DFT results

[PBEsol] MgO (magnesium oxide), N in an interstitial position (N_i), charge state -1 (remark: rough, as an atom is too loosely held to be harmonic): bond-stretching force constant k between N and its nearest O neighbor = 28.0 eV/Å², force constant k of the N–Mg stretch (2 nearest Mg atoms) = 12.7 eV/Å², k_stretch(N–Mg) for the 3rd nearest Mg = 6.6 eV/Å², bond-stretching force constant k between N and its 4th closest Mg atom = 2.5 eV/Å²